Simulation summary

Q: What does DFT-HSE06 give for Y$_{4}$SiGeTe$_{2}$ (P2/m)?
A: The density of states within about 0.4 eV of the Fermi energy is 0.110 states/eV per atom.

Q: What does DFT-HSE06 give for an Ag-for-Al substitution (AgAl) in Ti$_{2}$AlC MAX phase (on 1 of 8 sublattice sites)?
A: The density of states within about 0.4 eV of the Fermi energy is 0.332 states/eV per atom.

Task: estimate the optB88-vdW result for Pt7Sn (Fm-3m).
Answer: density of states within about 0.4 eV of the Fermi energy 0.982 states/eV per atom

Q: What does BEEF-vdW give for MgZr$_{4}$N$_{5}$ (I4/m)?
A: The density of states within about 0.4 eV of the Fermi energy is 0.233 states/eV per atom.